Compound & Symmetry & Functional & Shear modulus [GPa] & Young's modulus [GPa] \\
\hline
Li$_2$PtSn & F-43m & r2SCAN & 33 & 87 \\